Computed values

The reaction Si-C + H2 → Si-H + H-C of one molecule with one Si-C bond in hydrogenated amorphous silicon carbide (SiC:H) with 42% H (modelled as Si40C44H60) (at one 1.88 Å bond picked as typical, with the attacked Si bonded to 4 C, and the leaving C to 2 H and 2 Si at angles of 107°, 108° and 111° to the bond) was studied in PBE0-D3(BJ) on r²SCAN+rVV10 geometries (remark: the same calculation in r2SCAN+rVV10 missed its lab check on reaction energies; the glass is a bond-switching model), where its E(product) − E(empty glass) − E(free molecule) equals 0.94 eV.